Task: estimate the GGA-PBEsol result for CoNiAl2(001) surface (P21) (t_film = 4.6 Å).
Answer: mean nearest-neighbour distance 2.340 Å, slab thickness between the outermost nuclei 2.983 Å and separation of the closest pair of atoms 2.299 Å

Task: estimate the GGA-PBEsol result for the (110) surface of GaTaO4 (I41/amd) (6.8 Å film).
Answer: electron affinity (EA) 4.48 eV

Task: estimate the LDA result for Li4NH(001) surface (I41/a) (t_film = 12.3 Å).
Answer: electron affinity (EA) 1.61 eV

Task: estimate the GGA-PBEsol result for InGaO3 (R3c).
Answer: bulk elastic modulus 176 GPa

Task: estimate the r2SCAN+rVV10 result for LaNi2Ge2(100) surface (I4/mmm) (t_film = 8.3 Å).
Answer: work function φ 3.99 eV

Q: What does GGA-PBEsol give for neutral N at an interstitial site in Y3Au4 (R-3) (28-atom host supercell, Au-rich regime)?
A: The energy of formation is -0.48 eV.

Task: estimate the GFN1-xTB (tight binding) result for a Sb dopant on a Se site (site 2 of 7) in W4Se7Te (P3m1) (1 in every 28 substituted).
Answer: calculated widest DOS gap near the Fermi level EF 0.329 eV and calculated E_gap (HOMO-LUMO) 0.000 eV

Task: estimate the GGA-PBE result for a Ta dopant on a Zr site (site 2 of 2) in ZrSnSSe3 (Cm) (1 in every 6 substituted) (remark: doubtful: it includes the strain energy of another functional's geometry).
Answer: energy of substitution 1.98 eV

Task: estimate the LDA result for the (100) surface of NiCu5 (C2/m) (6.1 Å film).
Answer: work function φ 5.21 eV

Q: What does GGA-PBE give for Pb3C2Ge (P3m1)?
A: The formation energy is 1.13 eV/atom.

Task: estimate the GGA-PBEsol result for a neutral Ge interstitial in Ge7Si3 (Cm) (30-atom cell, Si-rich).
Answer: energy of formation 3.03 eV

Task: estimate the rev-vdW-DF2 result for a sheet of MnFeCl4 (C2/m) (2 layers).
Answer: mean nearest-neighbour distance 2.479 Å, vertical height h between the lowest and highest atoms 8.660 Å and average interlayer spacing 5.856 Å